crystal, symmetry, system, theory, remark, formation enthalpy [eV]
Sr2Sc2CAs2, No. 187, "neutral vacancy on the Sr sublattice, 28-atom cell, from the pure elements", PET-MAD-S 1.6 (machine-learned potential), -, 1.99
TlInN2, No. 156, "neutral N self-interstitial, 32-atom cell, from the pure elements", PET-OMat-S (machine-learned potential), -, 2.70
In4P2AsSb, No. 38, "neutral In on the Sb site, 32-atom cell, from the pure elements", DFT-PBE, -, 1.31
Hf2ZrCN2, No. 156, "neutral N self-interstitial, 24-atom cell, from the pure elements", DFT (r2SCAN), doubtful: it includes the strain energy of another functional's geometry, 2.63
ordered WGe0.75Si1.25, No. 8, "neutral vacancy on the Ge sublattice (site 1 of 3), 36-atom cell, from the pure elements", DFT-PBEsol, -, 1.82
Li2TaNbO6, No. 146, "neutral vacancy on the Li sublattice (site 2 of 2), 40-atom cell, from the pure elements", MACE-MPA-0+D3(BJ) (machine-learned potential), -, 4.44
CoNiCu, No. 156, "neutral vacancy on the Ni sublattice, 27-atom cell, from the pure elements", rSCAN, doubtful: it includes the strain energy of another functional's geometry, 1.64
ordered W0.25Mo0.75Te2, No. 25, "neutral vacancy on the Mo sublattice (site 1 of 3), 24-atom cell, from the pure elements", PET-OMat-S (machine-learned potential), doubtful: it includes the strain energy of another functional's geometry, 2.90
Al2B3N5, No. 8, "neutral vacancy on the N sublattice (site 1 of 5), 30-atom cell, from the pure elements", DFT-PBEsol, doubtful, 5.41
GaBP2, No. 160, "neutral vacancy on the P sublattice (next to 3 B and 1 Ga), 28-atom cell, from the pure elements", DFT (r2SCAN), doubtful: it includes the strain energy of another functional's geometry, 3.57
titanium monoselenide, No. 62, "neutral Ti on the Se site, 32-atom cell, Se-rich", DFT (r2SCAN), doubtful: it includes the strain energy of another functional's geometry, 7.84
In2Al3As2Sb3, No. 8, "neutral Al on the In site (next to 1 As and 3 Sb), 30-atom cell, from the pure elements", DFT (r2SCAN), -, -0.19